Q: What does HSE06 give for Ni2AsTe2 (space group P63/mmc)?
A: The calculated band gap is 0.0 eV.

Q: What does r2SCAN give for NaAg2CuCl6 (space group P1)?
A: The nearest-neighbour Cu–Cl distance is 2.27 Å, the nearest-neighbour Ag–Cl distance is 2.46 Å and the nearest-neighbour Na–Cl distance is 2.69 Å.